DFT results

At the rev-vdW-DF2//r²SCAN+rVV10 level, the reaction H(surface) + HF(g) → F(surface) + H2(g) on Si(100)-(2×1), with one H on each dimer atom, after replacing 6.8 H per nm² by F (1.18 nm² cell) (remark: r2SCAN+rVV10 missed its lab check on metals) shows a mean reaction energy (from zero up to this coverage) of -0.94 eV and a mean reaction energy (from 5.1 per nm² up to this coverage) of -0.89 eV.

At the HSE06//r²SCAN+rVV10 level, the reaction OH(surface) + HF(g) → F(surface) + H2O(g) on hydroxylated monoclinic HfO2(-111), with 2.3 terminal OH and 2.3 bridging OH per nm², after replacing 4.6 OH per nm² by F (1.31 nm² cell) (remark: not checked against measurements) shows a mean reaction energy (from zero up to this coverage) of -0.43 eV and a mean reaction energy (from 3.1 per nm² up to this coverage) of -0.30 eV.

According to RPBE//r²SCAN+rVV10, the reaction HF(g) → F(surface) + 1/2 H2(g) on clean W(110) surface after uptake of 1.2 F atoms/nm² (0.85 nm² cell) (remark: r2SCAN+rVV10 missed its lab check) has a mean reaction energy (from zero up to this coverage) of -0.82 eV.

At the RPBE//r²SCAN+rVV10 level, the reaction HCl(g) → HCl(surface, split or whole) on initially bare AlN(10-10), after adsorbing 4.3 HCl per nm² (0.93 nm² cell) (remark: not checked against measurements) shows a mean reaction energy (from zero up to this coverage) of -2.90 eV and a mean reaction energy (from 3.2 per nm² up to this coverage) of -2.91 eV.

According to HSE06//r²SCAN+rVV10, the reaction O(surface) + H2S(g) → S(surface) + H2O(g) on initially bare amorphous InGaZnO4, after replacing 0.9 O per nm² by S (1.16 nm² cell) (remark: not checked against measurements; one patch of a glass that a learned potential made) has a mean reaction energy (from zero up to this coverage) of -1.49 eV.

At the RPBE//r²SCAN+rVV10 level, the reaction O(g) → O(surface) on clean Al(110) surface after uptake of 17.8 O atoms/nm² (0.90 nm² cell) (remark: r2SCAN+rVV10 missed its lab check; a rebuilt layer, which a real surface needn't reach) shows a mean reaction energy (from zero up to this coverage) of -7.22 eV.

At the HSE06//r²SCAN+rVV10 level, the reaction O(surface) + 2 HF(g) → 2 F(surface) + H2O(g) on fluorinated ZnO(10-10) (wurtzite, rearranged, with F) following O → 2 F substitution at 1.5 sites/nm² (1.34 nm² cell) (remark: not checked against measurements; a rebuilt layer, which a real surface needn't reach) shows a mean reaction energy (from zero up to this coverage) of -1.38 eV and a mean reaction energy (from 0.7 per nm² up to this coverage) of -1.46 eV.

At the rev-vdW-DF2//r²SCAN+rVV10 level, the reaction F(g) → F(surface) on Mo(110) with 14.3 F atoms per nm² coadsorbed with a pre-existing (2×1) half monolayer of O in three-fold hollow sites (1.12 nm² cell) (remark: r2SCAN+rVV10 missed its lab check; a rebuilt layer, which a real surface needn't reach) shows a mean reaction energy (from zero up to this coverage) of -4.52 eV.

According to rev-vdW-DF2//r²SCAN+rVV10, the reaction Cl(g) → Cl(surface) on initially bare RuAl(110), after adsorbing 1.0 Cl per nm² (1.00 nm² cell) (remark: r2SCAN+rVV10 missed its lab check; r2SCAN+rVV10's magnetism here may be an artefact) has a mean reaction energy (from zero up to this coverage) of -3.68 eV.

According to (RPA+rSE)@PBEsol//r²SCAN+rVV10, the reaction HBr(g) → HBr(surface, split or whole) on initially uncovered monoclinic-phase ZrO2 (-111) facet following adsorption of 1.5 HBr per square nanometre (1.33 nm² cell) (remark: not checked against measurements; rSE may overbind here) has a mean reaction energy (from zero up to this coverage) of -2.11 eV.

According to RPBE//r²SCAN+rVV10, the reaction OH(surface) + HF(g) → F(surface) + H2O(g) on Si0.5Ge0.5(100), with OH on each dimer's Si and H on its Ge, on alternate sides of the row, after replacing 1.6 OH per nm² by F (1.23 nm² cell) (remark: r2SCAN+rVV10 missed its lab check on metals; one random arrangement of the alloy) has a mean reaction energy (from zero up to this coverage) of -0.44 eV and a mean reaction energy (from 0.8 per nm² up to this coverage) of -0.44 eV.

At the RPBE//r²SCAN+rVV10 level, the reaction Cl(g) → Cl(surface) on clean Ni(111) surface after uptake of 6.4 Cl atoms/nm² (0.62 nm² cell) (remark: r2SCAN+rVV10 missed its lab check; its electronic state is in doubt) shows a mean reaction energy (from zero up to this coverage) of -2.96 eV.

At the RPBE//r²SCAN+rVV10 level, the reaction HF(g) → F(surface) + 1/2 H2(g) on F/ML-MoS2 at 5.7 F per nm² (1.40 nm² cell) (remark: not checked against measurements; a rebuilt layer, which a real surface needn't reach; its electronic state is in doubt) shows a mean reaction energy (from zero up to this coverage) of 1.04 eV.

At the r²SCAN+rVV10 level, the reaction 1/2 Cl2(g) → Cl(surface) on clean Ru(0001) surface after uptake of 7.9 Cl atoms/nm² (0.76 nm² cell) (remark: this method missed its lab check) shows a mean reaction energy (from zero up to this coverage) of -2.48 eV and a mean reaction energy (from 5.3 per nm² up to this coverage) of -1.74 eV.

At the HSE06//r²SCAN+rVV10 level, the reaction N(surface) + 3 HF(g) → 3 F(surface) + NH3(g) on initially clean β-Si3N4(10-10) with 2.3 N/nm² replaced by F (3 F per N) (1.32 nm² cell) (remark: not checked against measurements; a rebuilt layer, which a real surface needn't reach) shows a mean reaction energy (from zero up to this coverage) of -7.20 eV and a mean reaction energy (from 1.5 per nm² up to this coverage) of -6.52 eV.

According to rev-vdW-DF2//r²SCAN+rVV10, the reaction HCl(g) → Cl(surface) + 1/2 H2(g) on clean Ir(111) surface after uptake of 11.8 Cl atoms/nm² (0.76 nm² cell) (remark: r2SCAN+rVV10 missed its lab check; a rebuilt layer, which a real surface needn't reach) has a mean reaction energy (from zero up to this coverage) of -0.44 eV.

According to r²SCAN+rVV10, the reaction O(surface) + 2 HBr(g) → 2 Br(surface) + H2O(g) on MgO(100), initially unterminated, after 2.8 O/nm² were exchanged for 2 Br each (1.41 nm² cell) (remark: not checked against measurements; a rebuilt layer, which a real surface needn't reach) has a mean reaction energy (from zero up to this coverage) of -1.06 eV and a mean reaction energy (from 0.7 per nm² up to this coverage) of -1.09 eV.

At the r²SCAN+rVV10 level, the reaction 1/2 Cl2(g) → Cl(surface) on Ge(100)-p(2×2) + 3.1 Cl/nm², adsorbed on the bare buckled-dimer surface (1.28 nm² cell) (remark: this method missed its lab check on metals) shows a mean reaction energy (from zero up to this coverage) of -2.26 eV and a mean reaction energy (from 1.6 per nm² up to this coverage) of -2.25 eV.

At the RPBE//r²SCAN+rVV10 level, the reaction OH(surface) + 1/2 Br2(g) → Br(surface) + 1/2 O2(g) + 1/2 H2(g) on hydroxylated β-Ga2O3(010) slab with initial terminal and bridging OH densities of 5.8 and 5.8 nm⁻², respectively, and Br in place of 5.8 OH per nm² (1.37 nm² cell) (remark: not checked against measurements) shows a mean reaction energy (from zero up to this coverage) of 1.55 eV.

At the RPBE//r²SCAN+rVV10 level, the reaction O(surface) + 2 HCl(g) → 2 Cl(surface) + H2O(g) on initially bare bixbyite In2O3(111) surface after replacement of 5.1 O/nm² with Cl (2 Cl per O replaced) (1.78 nm² cell) (remark: not checked against measurements; a rebuilt layer, which a real surface needn't reach) shows a mean reaction energy (from zero up to this coverage) of -1.10 eV and a mean reaction energy (from 3.4 per nm² up to this coverage) of -0.58 eV.

At the HSE06//r²SCAN+rVV10 level, the reaction O(surface) + 2 HF(g) → 2 F(surface) + H2O(g) on rearranged form of fluorinated rutile TiO2(110), with terminal F and bridging F, after replacing 5.2 O per nm² by 2 F each (1.15 nm² cell) (remark: not checked against measurements; a rebuilt layer, which a real surface needn't reach; sensitive to the slab's thickness) shows a mean reaction energy (from zero up to this coverage) of -0.86 eV and a mean reaction energy (from 3.5 per nm² up to this coverage) of -0.96 eV.

At the r²SCAN+rVV10 level, the reaction 1/2 H2(g) → H(surface) on clean Cu(110) surface after uptake of 1.4 H atoms/nm² (0.72 nm² cell) (remark: this method missed its lab check) shows a mean reaction energy (from zero up to this coverage) of -0.30 eV.

According to RPBE//r²SCAN+rVV10, the reaction HF(g) → HF(surface, split or whole) on originally bare (0001) face of alpha-Al2O3 after uptake of 10.2 HF molecules per square nanometer (1.37 nm² cell) (remark: not checked against measurements; a rebuilt layer, which a real surface needn't reach) has a mean reaction energy (from zero up to this coverage) of -1.41 eV and a mean reaction energy (from 7.3 per nm² up to this coverage) of -0.90 eV.

According to r²SCAN+rVV10, the reaction HI(g) → I(surface) + 1/2 H2(g) on initially bare Ag(111), after adsorbing 10.4 I per nm² (0.86 nm² cell) (remark: this method missed its lab check; a rebuilt layer, which a real surface needn't reach) has a mean reaction energy (from zero up to this coverage) of -1.16 eV.

At the rev-vdW-DF2//r²SCAN+rVV10 level, the reaction HI(g) → I(surface) + 1/2 H2(g) on I-adsorbed NiAl(110) (θ = 1.1 I/nm², initially adsorbate-free surface) (0.92 nm² cell) (remark: r2SCAN+rVV10 missed its lab check) shows a mean reaction energy (from zero up to this coverage) of -1.56 eV.

At the r²SCAN+rVV10 level, the reaction NH2(surface) + 1/2 F2(g) → F(surface) + 1/2 N2(g) + H2(g) on slab of GaN(0001) passivated with NH2 on ¾ of its uppermost Ga atoms and NH3 on the remaining ¼, after one-for-one replacement of NH2 by F to a coverage of 8.6 F/nm² (1.05 nm² cell) (remark: not checked against measurements; the polar slab has an unscreened field) shows a mean reaction energy (from zero up to this coverage) of -2.66 eV.